Formula	Space group	System	Functional	Remark	Relaxed ΔW_sep per O atom (bulk-to-surface E_seg, negative if embrittling) [eV]	Change in relaxed work of separation ΔW_sep/W_sep,0 relative to the pure crystal [%]	Relaxed cleavage energy (sum over both faces) [J/m^2]
cubic CoSi2	Fm-3m	cleavage through a sheet of interstitial O in the (111) plane, fluorite prototype, 2.05 O/nm² or 1 per 4 primitive cells in the plane, uncharged cell, cleavage between planes with d = 1.53 Å, Si outermost on both fracture surfaces	DFT-r2SCAN	not checked against measurements	-1.49	-14.5	2.87
cubic NTi	Fm-3m	cleavage through a sheet of interstitial O in the (100) plane, 1 O per 4 primitive 2D cells (2.79 nm⁻²), neutral cell, cleavage plane between layers 2.12 Å apart, both faces expose Ti and N	PBEsol on rescaled r2SCAN geometries	not checked against measurements	-4.69	-71.3	0.854